First-principles data

compound, symmetry, case, functional, result
ordered AlSb₀.₅As₀.₅, "P4̄m2, tetragonal", "I(Sb), an ordered alloy", hybrid DFT (HSE06), minimum I–Al interatomic distance in charge state +2 2.87 Å; off-center displacement of I (charge state +2) 0.01 Å; minimum I–Al interatomic distance in charge state 0 2.63 Å; off-center displacement of I (charge state 0) 0.85 Å
ordered Ga₀.₇₅Al₀.₂₅P, "P4̄3m, cubic", "I(P), an ordered alloy", hybrid DFT (HSE06), minimum I–Al interatomic distance in charge state +2 2.72 Å; off-center displacement of I (charge state +2) 0.01 Å; minimum I–Al interatomic distance in charge state +1 2.69 Å; off-center displacement of I (charge state +1) 0.00 Å; minimum I–Al interatomic distance in charge state 0 2.67 Å; off-center displacement of I (charge state 0) 0.10 Å